At the vdW-DF-cx level, TlSe-type In0.5Ga0.5Se shows a cell volume per atom of 24.7 Å3/atom.